Simulation summary

According to BLYP, ordered MgS0.25Se0.75 (Pm-3m) (+1.6% [110] uniaxial strain) has a volume of 22 Å³/atom. According to PET-OMAD-S (machine-learned potential), Sn3Ge4C (P3m1) (+2% [0001] uniaxial strain) has a lowest optical phonon at the zone centre (negative if imaginary) of 27.77 cm⁻¹. At the BEEF-vdW level, LiVSe3 (Cm) shows a hole mass (harmonic mean over directions) of 1.437 m_e, a shear modulus (Hill average) of 6.31 GPa, a Young's modulus (Hill average) of 15.65 GPa, a Poisson's ratio (Hill average) of 0.240 and a longitudinal speed of sound in a polycrystal of 2.263 km/s. At the rev-vdW-DF2 level, W8Al3C (P422) (remark: doubtful: it includes the strain energy of another functional's geometry) shows a formation energy of 0.3 eV/atom. According to PBEsol on HSE06 bands with spin–orbit coupling, Sc2S3 (P-3m1) has an electron mobility at 300 K (mean over directions) of 50.61 cm²/(V s), an electron mobility at 300 K (in the basal plane) of 51.62 cm²/(V s), an electron mobility at 300 K (along c) of 48.59 cm²/(V s), a hole mobility at 300 K (mean over directions) of 26.66 cm²/(V s), a hole mobility at 300 K (in the basal plane) of 17.31 cm²/(V s) and a hole mobility at 300 K (along c) of 45.38 cm²/(V s). According to LDA, TiMoSe4 (P-6m2) (remark: without LO-TO splitting) has a highest zone-center phonon of 334 cm-1. According to r²SCAN+D3(BJ), ordered GeS0.5Se1.5 (Cm) has a lattice constant a of 11.03 Å, a lattice constant b of 6.060 Å, a lattice constant c of 6.154 Å, a density of 4.021 g/cm³, a mean distance to the nearest neighbour of 2.302 Å and a β of the conventional cell of 123.7 °. According to HSE06, NaScS2 (R-3m) (same cell size and shape as NaAlS2) has a calculated band gap of 2.1 eV. According to HSE06, Ta3WCo2 (Fmm2) (+1.5% (001) biaxial strain) has a lowest optical phonon at the zone centre (negative if imaginary) of 81.96 cm⁻¹. According to HSE12, LaSe2 (C2/m) has a calculated smallest direct gap of 2.838 eV. According to r²SCAN+SOC, CaZn2GeSi (I-4m2) has a volume of 19 Å³/atom. According to PET-OMat-S (machine-learned potential), Na2CaSnSTe3 (Cm) has a formation energy of -0.8 eV/atom. According to HSE06, ordered Sc0.5Al0.5N (I4_1/amd) (+1.5% (001) biaxial strain) has a calculated band gap of 2.1 eV. According to LDA, NiAs-type MgTe (P6_3/mmc) (remark: doubtful: it includes the strain energy of another functional's geometry) has an energy relative to the zinc blende structure of -23.86 meV/atom. According to PBEsol, NdTeSe2O (P4/nmm) has a magnetic moment of 0.6 μB/atom. According to r2SCAN, Zr3N4 (R-3m) (-1.6% (0001) biaxial strain) (remark: without LO-TO splitting) has a highest zone-center phonon of 709 cm-1. At the r²SCAN0 level, Sr6Se3TeS2 (C2/m) (same cell size and shape as Ba6Se3TeS2) shows a calculated smallest direct gap of 4.141 eV. At the PET-OMat-S (machine-learned potential) level, ordered ScZr0.5Ti0.5Au4 (I4/mmm) shows an elastic constant C44 of 58.82 GPa, a Poisson's ratio (Hill average) of 0.335, a longitudinal speed of sound in a polycrystal of 3.806 km/s, a transverse speed of sound in a polycrystal of 1.898 km/s and an elastic Debye temperature of 240.2 K. According to RPA@r²SCAN, KInS (P2_1/m) has a formation energy of -0.9 eV/atom. At the HSE06 level, TaMoCN (R3m) shows a calculated band gap of 0.0 eV. At the evGW0@r²SCAN level, MgIn2SnAs4 (I-42m) (+1.5% (001) biaxial strain) shows a calculated smallest direct gap of 0.762 eV. According to PET-OMAD-S (machine-learned potential), NbAu2 (P6/mmm) (external pressure of 12 GPa) (remark: without LO-TO splitting) has a highest zone-center phonon of 199 cm-1. At the HSE06 level, ordered Mg0.25Cd0.75Se0.25Te0.75 (Pmm2) (-2% [010] uniaxial strain) shows a calculated smallest direct gap of 1.646 eV. At the HSE06+D3(BJ) level, white P (P-1) (external pressure of 1.5 GPa) shows a calculated smallest direct gap of 2.882 eV. In experiments on P (fibrous red phosphorus, P-1) at ambient pressure, the band gap is 1.9 eV.